## tetragonal Ba3 F2 O5 Y2 (I4/mmm)
r2SCAN shifted to the HSE06 gap results
ordinary refractive index at 589 nm: 1.86
n_c(589 nm): 1.84

## monoclinic Pd8 Pt2 Zn1 (C2/m)
r2SCAN meta-GGA results
remark: metallic, and in good metals electrons carry most of the heat
bulk/shear modulus ratio: 3.59
longitudinal sound velocity: 4.47 km s⁻¹
transverse acoustic velocity: 2.02 km s⁻¹
Debye velocity: 2.27 km s⁻¹
Debye temperature: 276 K
minimum lattice thermal conductivity κ_min: 0.79 W m-1 K-1

## orthorhombic Co1 Ni2 Se2 (Ibam)
r2SCAN meta-GGA results
maximum integrated spin magnetization within an atomic sphere: 0.62 μ_B

## Mg5AuGa4 (P4/mmm)
r2SCAN meta-GGA results
width of the energy range where the principal components of Re ε differ in sign: 0.00 eV
average interband dielectric loss factor ε″ over the 800–2500 nm band: 32

## orthorhombic Ge1 H4 (P212121)
r2SCAN+rVV10 results
effective hole mass along the crystallographic c axis: 2.0 m_e
effective mass of holes in the b direction: 5.1 m_e
m_h* (∥ a): 7.0 m_e

## orthorhombic Bi2 Ca2 Zn1 (Cmc21)
r2SCAN+rVV10 results
formation energy per atom: -0.79 eV atom⁻¹

## monoclinic F2 Na1 Nb1 O2 (P21/c)
r2SCAN meta-GGA results
elastic modulus c46: -4.5 GPa

## LaAgAs2 (Fmm2)
r2SCAN meta-GGA results
ρλ figure of merit along the worst transport axis: 610 ×10⁻¹⁶ Ω m²